First-principles data

Q: What does AM05 give for a neutral Ni-on-Ti antisite defect (Ni<sub>Ti</sub>) in Ti<sub>2</sub>Ni<sub>3</sub>Cu intermetallic [P-3m1] (36-atom supercell) (remark: doubtful: a reported test of magnetic order or of stability may not show what is said of it)?
A: The average DOS within approximately ±0.4 eV of the Fermi level is 0.825 states/eV per atom.